First-principles data

Within scalar-relativistic r²SCAN, the S–Cr pair (neutral atoms, isolated) (lowest electronic state found, spin-unrestricted) is found to have a net number of unpaired spins (0.5 Å apart) of 2, a net number of unpaired spins (0.6 Å apart) of 2, a net number of unpaired spins (0.7 Å apart) of 2, a net number of unpaired spins (0.8 Å apart) of 4, a net number of unpaired spins (0.9 Å apart) of 4 and a net number of unpaired spins (1 Å apart) of 2.
Within rev-vdW-DF2, cyclo[CCH$_{2}$CH(O)CHCHCH]_ad + O_ad → cyclo[CCHCH(O)CHCHCH]_ad + OH_ad on the (110) surface of Mo is found to have a C-H distance in the transition state (breaking bond) of 1.65 Å, a H-O distance in the transition state (forming bond) of 1.22 Å, a magnitude of the transition state's imaginary frequency (rigid slab) of 1332 cm-1, a net Bader charge on the adsorbate in the transition state of -2.70 e and a zero-point correction to the forward barrier of -0.19 eV.
Within r²SCAN, the 24 Zn atoms in low-density a-InGaZnO$_{4}$ (ρ = 5.53 g/cm³) (defect-free, quenched sample 3) (remark: such values missed their lab check; a learned potential made the glass) is found to have a mean size of the quadrupole coupling C_Q of ⁶⁷Zn (over all) of 26.8 MHz, a mean size of the quadrupole coupling C_Q of ⁶⁷Zn (over the 3 bonded to 3 O) of 52.5 MHz, a mean size of the quadrupole coupling C_Q of ⁶⁷Zn (over the 17 bonded to 4 O) of 23.7 MHz and a mean size of the quadrupole coupling C_Q of ⁶⁷Zn (over the 4 bonded to 5 O) of 20.9 MHz.
the formation of AlH* and Me-amd* from AlH(Me-amd)* on the RhAl(110) surface terminated by aluminum and rhodium (Me-amd: N,N'-dimethylacetamidinate) was studied in harmonic transition-state theory on optB88-vdW//rev-vdW-DF2 (remark: the same calculation in rev-vdW-DF2 missed its lab check on barriers; a much lower path may exist; DFT didn't follow the whole path), where its log10 of the forward rate constant in s⁻¹ (200 °C) equals -11.0, its log10 of the forward rate constant in s⁻¹ (300 °C) equals -7.3, its log10 of the forward rate constant in s⁻¹ (400 °C) equals -4.7 and its log10 of the backward rate constant in s⁻¹ (300 °C, per site at unit coverages) equals 2.5.
Within PBE0-D3(BJ)//ωB97X-D3(BJ), the gas-phase dissociative electron attachment e⁻ + PbF3 → PbF2 + F⁻ (remark: not checked against measurements) is found to have a thermochemical threshold energy at 0 K of -1.75 eV.
the gas-phase dissociation W(vinyl)Cl5⁺ (rearranged) → WCl5 + C2H3⁺ was studied in ωB97M-V//ωB97X-D3(BJ) (remark: not checked against measurements; far from the other functionals), where its dissociation energy at 0 K equals 2.44 eV.
Within LDA on PBEsol geometries, atomic site-swapping disorder in Mo$_{5}$Si$_{3}$ (I4/mcm) (long-range order parameter 0.76, where 1 is ordered and 0 random) is found to have a density of states at the Fermi level of 0.65 states/(eV atom) and an energy above the perfect crystal of 0.176 eV/atom.
Within PBE0-D3(BJ)/SMD//B3LYP-D4, OH⁻-mediated Si–O bond scission in aqueous Si(OH)$_{3}$-OSn(OH)$_{3}$ (a molecular model of tin silicate) (3 further explicit waters, etchant at 1 mol/L, associative path) (remark: this method missed its lab check; the change with temperature is unreliable; the metal has fewer neighbors than in many solids, so may react far more easily than its film; the metal may hold too few waters; forms with a further bridge, which can be much lower, were left out) is found to have a log10 of the Eyring rate per bond in s⁻¹ (80 °C, 1 mol/L of etchant) of -1.5.
aqueous [Ti(H3SiO4)(OH)(H2O)4]²⁺ (octahedral, singlet, ligand bound by 1 O, protonated at O ×3; ligand, in any protonation state: silicate) was studied in ωB97M-V/SMD//B3LYP-D4 with no outer waters, where its HOMO energy equals -11.801 eV, its LUMO energy (may be a diffuse state) equals -0.719 eV, its continuum solvation energy equals -972.8 kJ/mol and its dipole moment (about the center of mass) equals 22.02 D.
One NH3 molecule in SiO$_{2}$ in the amorphous state (at one cell's lowest site, centred 2.29 Å from the nearest atom of the undisturbed glass, closest contact H to O 1.88 Å) was studied in rev-vdW-DF2 on r²SCAN+rVV10 geometries (remark: not checked against measurements; a learned potential made the glass), where its solution energy (from the free gas, negative if bound) equals -0.53 eV.
a Pca2_1 HfO$_{2}$ (100) slab in vacuum (6 cation layers) (polar axis c, 1×2 cell, bare, doped with 1 Ti for Hf per 51 Å² cell, dopants in the middle layers) was studied in one-shot HSE06 on r²SCAN+rVV10 orbitals and geometries (remark: not checked against measurements; the doped film is only metastable; the k-mesh can miss a band edge), where its ionisation energy (face with the higher vacuum level) equals 8.43 eV, its ionisation energy (face with the lower vacuum level) equals 8.33 eV, its electron affinity (face with the higher vacuum level) equals 3.63 eV, its electron affinity (face with the lower vacuum level) equals 3.53 eV and its calculated band gap (counting any surface states) equals 4.80 eV.
Within B2GP-PLYP-D3(BJ)//ωB97X-D3(BJ), the gas-phase dissociative electron attachment e⁻ + AlMe(O2CH) → Al(O2CH)⁻ (rearranged) + CH3 (remark: not checked against measurements) is found to have a thermochemical threshold energy at 0 K of 1.72 eV.